Simulation summary

Compound; Symmetry; Case; Functional; Result
Zn4FeRu; Pmmm, no. 47; -; r2SCAN-L; total magnetic moment per atom 0.35 μB per atom
AlFe2Hf; Fm-3m, no. 225; +2% uniaxial strain along [110], other dimensions held; SevenNet-0 (machine-learned potential); "energy difference ΔE with respect to the unstrained lattice 3.858 meV/atom; applied uniaxial stress (σ > 0 for tension) 4.295 GPa"